{"compound": "Mn2Ni", "space_group": "Pnma, #62", "method": "r²SCAN+DMFT at 600 K with a fixed double counting", "T_vis of a 10 nm metal film from DMFT [%]": 19, "Eg from paramagnetic DMFT optics [eV]": 0.0, "optical spectral weight ratio SW_DMFT/SW_band (0.5 eV cutoff) [%]": 61, "optical absorption coefficient α at λ = 5000 nm (DMFT) [per μm]": 26.1, "DMFT-calculated reflectivity R at λ = 5000 nm [%]": 83, "α_sol (flat surface, DMFT) [%]": 34.1}
{"compound": "L12 Fe3Ga", "method": "r²SCAN+DMFT at 600 K with a fixed double counting", "T_vis of a 10 nm metal film from DMFT [%]": 24, "Eg from paramagnetic DMFT optics [eV]": 0.0, "optical spectral weight ratio SW_DMFT/SW_band (0.5 eV cutoff) [%]": 64, "optical absorption coefficient α at λ = 5000 nm (DMFT) [per μm]": 32.2, "DMFT-calculated reflectivity R at λ = 5000 nm [%]": 86, "α_sol (flat surface, DMFT) [%]": 37.1}
{"compound": "Mn2As", "space_group": "P4/nmm", "method": "r²SCAN+DMFT at 600 K with no U on the anions and a fixed double counting", "T_vis of a 10 nm metal film from DMFT [%]": 30, "Eg from paramagnetic DMFT optics [eV]": 0.0, "optical spectral weight ratio SW_DMFT/SW_band (0.5 eV cutoff) [%]": 56, "optical absorption coefficient α at λ = 5000 nm (DMFT) [per μm]": 18.6, "DMFT-calculated reflectivity R at λ = 5000 nm [%]": 76, "α_sol (flat surface, DMFT) [%]": 48.1}
{"compound": "Tb2Co2Tl", "space_group": "Cmmm, #65", "method": "r²SCAN+DMFT at 600 K with a fixed double counting", "remark": "4f levels left out", "T_vis of a 10 nm metal film from DMFT [%]": 25, "Eg from paramagnetic DMFT optics [eV]": 0.0, "optical spectral weight ratio SW_DMFT/SW_band (0.5 eV cutoff) [%]": 103, "optical absorption coefficient α at λ = 5000 nm (DMFT) [per μm]": 31.2, "DMFT-calculated reflectivity R at λ = 5000 nm [%]": 86, "α_sol (flat surface, DMFT) [%]": 39.4}
{"compound": "Mn3AsH", "space_group": "P4/mmm, #123", "method": "r²SCAN+DMFT at 600 K with no U on the anions and a fixed double counting", "T_vis of a 10 nm metal film from DMFT [%]": 24, "Eg from paramagnetic DMFT optics [eV]": 0.0, "optical spectral weight ratio SW_DMFT/SW_band (0.5 eV cutoff) [%]": 40, "optical absorption coefficient α at λ = 5000 nm (DMFT) [per μm]": 20.8, "DMFT-calculated reflectivity R at λ = 5000 nm [%]": 79, "α_sol (flat surface, DMFT) [%]": 42.1}
{"compound": "Mn3Co4Ge", "space_group": "I4/mmm", "method": "r²SCAN+DMFT at 600 K with a fixed double counting", "T_vis of a 10 nm metal film from DMFT [%]": 18, "Eg from paramagnetic DMFT optics [eV]": 0.0, "optical spectral weight ratio SW_DMFT/SW_band (0.5 eV cutoff) [%]": 39, "optical absorption coefficient α at λ = 5000 nm (DMFT) [per μm]": 22.2, "DMFT-calculated reflectivity R at λ = 5000 nm [%]": 80, "α_sol (flat surface, DMFT) [%]": 36.5}
{"compound": "Heusler Ni2MnAl", "method": "r²SCAN+DMFT at 600 K with a fixed double counting", "T_vis of a 10 nm metal film from DMFT [%]": 22, "Eg from paramagnetic DMFT optics [eV]": 0.0, "optical spectral weight ratio SW_DMFT/SW_band (0.5 eV cutoff) [%]": 98, "optical absorption coefficient α at λ = 5000 nm (DMFT) [per μm]": 34.1, "DMFT-calculated reflectivity R at λ = 5000 nm [%]": 88, "α_sol (flat surface, DMFT) [%]": 38.6}
{"compound": "ZrMn6GaSn5", "space_group": "P-6m2", "method": "r²SCAN+DMFT at 600 K with a fixed double counting", "T_vis of a 10 nm metal film from DMFT [%]": 20, "Eg from paramagnetic DMFT optics [eV]": 0.0, "optical spectral weight ratio SW_DMFT/SW_band (0.5 eV cutoff) [%]": 64, "optical absorption coefficient α at λ = 5000 nm (DMFT) [per μm]": 20.2, "DMFT-calculated reflectivity R at λ = 5000 nm [%]": 78, "α_sol (flat surface, DMFT) [%]": 43.5}
{"compound": "Fe3InSn2", "space_group": "P6/mmm, #191", "method": "r²SCAN+DMFT at 600 K with a fixed double counting", "T_vis of a 10 nm metal film from DMFT [%]": 25, "Eg from paramagnetic DMFT optics [eV]": 0.0, "optical spectral weight ratio SW_DMFT/SW_band (0.5 eV cutoff) [%]": 62, "optical absorption coefficient α at λ = 5000 nm (DMFT) [per μm]": 23.5, "DMFT-calculated reflectivity R at λ = 5000 nm [%]": 79, "α_sol (flat surface, DMFT) [%]": 46.4}
{"compound": "HoCo4Ni", "space_group": "P-6m2, #187", "method": "r²SCAN+DMFT at 600 K with a fixed double counting", "remark": "4f levels left out", "T_vis of a 10 nm metal film from DMFT [%]": 24, "Eg from paramagnetic DMFT optics [eV]": 0.0, "optical spectral weight ratio SW_DMFT/SW_band (0.5 eV cutoff) [%]": 85, "optical absorption coefficient α at λ = 5000 nm (DMFT) [per μm]": 38.6, "DMFT-calculated reflectivity R at λ = 5000 nm [%]": 89, "α_sol (flat surface, DMFT) [%]": 34.1}
{"compound": "MnSn2", "space_group": "I4/mcm", "method": "r²SCAN+DMFT at 600 K with a fixed double counting", "T_vis of a 10 nm metal film from DMFT [%]": 13, "Eg from paramagnetic DMFT optics [eV]": 0.0, "optical spectral weight ratio SW_DMFT/SW_band (0.5 eV cutoff) [%]": 124, "optical absorption coefficient α at λ = 5000 nm (DMFT) [per μm]": 30.0, "DMFT-calculated reflectivity R at λ = 5000 nm [%]": 85, "α_sol (flat surface, DMFT) [%]": 33.3}
{"compound": "NdCo4B", "space_group": "P6/mmm, #191", "method": "r²SCAN+DMFT at 600 K with a fixed double counting", "remark": "4f levels left out", "T_vis of a 10 nm metal film from DMFT [%]": 21, "Eg from paramagnetic DMFT optics [eV]": 0.0, "optical spectral weight ratio SW_DMFT/SW_band (0.5 eV cutoff) [%]": 90, "optical absorption coefficient α at λ = 5000 nm (DMFT) [per μm]": 29.4, "DMFT-calculated reflectivity R at λ = 5000 nm [%]": 85, "α_sol (flat surface, DMFT) [%]": 36.9}